First-principles data

We ran the Bethe-Salpeter equation for an X-ray absorption spectrum (on r²SCAN's bands) on (NO2)PF6 [C2/m, #12] and found that its σ_abs at the first N K-edge XAS peak (BSE) is 15.235 Mb.